Computed values

When an As dangling bond (backed by one As, one Ga and one In) with added O near the interface of Al2O3 on As-terminated In0.5Ga0.5As(001) (0.9 Å into the In0.5Ga0.5As from interface 1, the upper As-terminated (001) face of In0.5Ga0.5As against Al2O3) is calculated with TASK (remark: one site in one model; one charge is only metastable; a lower structure may be missing; the passivant also bonds to other atoms; the same calculation in HSE06 missed its lab check), the transition level above valence band of In0.5Ga0.5As (+1/0) is -0.33 eV, the transition level above valence band of In0.5Ga0.5As (+1/-1) is -0.80 eV and the transition level above valence band of In0.5Ga0.5As (0/-1) is -1.26 eV.